DFT results

Formula; Symmetry; Functional; Result
monoclinic CuRhS2; P2_1/m, No. 11; r2SCAN; "electrons per atom (filled shells, Cu 3d) 9.7; band centre from the valence band top (filled shells, Cu 3d) -1.99 eV; electrons per atom (filled shells, Rh 4d) 7.8; band centre from the valence band top (filled shells, Rh 4d) -2.50 eV; electrons per atom (filled shells, S 3p) 4.5; band centre from the valence band top (filled shells, S 3p) -3.80 eV"
monoclinic CsNp(SO4)2; P2_1/c, No. 14; r2SCAN+U; "electrons per atom (filled shells, Cs 5p) 6.0; band centre from the valence band top (filled shells, Cs 5p) -7.47 eV; electrons per atom (filled shells, Np 6d) 1.1; band centre from the valence band top (filled shells, Np 6d) -6.16 eV; electrons per atom (filled shells, Np 5f) 4.2; band centre from the valence band top (filled shells, Np 5f) -0.13 eV"
tetragonal Pt9AgGa2; P4/mmm, No. 123; r2SCAN; "electrons per atom (filled shells, Ga 4p) 2.1; band centre from the Fermi level (filled shells, Ga 4p) -5.04 eV"
Ca2Ir4Ga3Al; P-4m2; r2SCAN; "electrons per atom (filled shells, Al 3p) 2.0; band centre from the Fermi level (filled shells, Al 3p) -3.83 eV"